Simulation summary

[HSE06] orthorhombic ordered Mg0.5Cd0.5Se0.5S0.5 [Pmm2]: volume = 20 Å³ per atom
[PET-OMat-S (machine-learned potential)] cubic LiScAuIn [F-43m]: lowest optical phonon at the zone centre (negative if imaginary) = 125.2 cm⁻¹, mean lattice thermal conductivity at 300 K = 4.385 W/(m K), mean lattice thermal conductivity at 300 K with a single isotope of each element = 4.427 W/(m K)
[r²SCAN+rVV10] In2Ga2Al3Sb7 [R3m]: calculated band gap = 0.2 eV
[PBEsol] tetragonal Zn4Si [I4/m]: lowest optical phonon at the zone centre (negative if imaginary) = 99.85 cm⁻¹